First-principles data

When a Zn atom (bonded to 4 O at 1.94 to 2.10 Å) in amorphous Ga-Zn oxide (Ga:Zn = 1:5) (defect-free, quenched sample 7) is calculated with LAK on r2SCAN geometries (remark: such values missed their lab check; a learned potential made the glass; the sign means little, as η is near 1), the zinc-67 quadrupolar coupling C_Q is 26.1 MHz.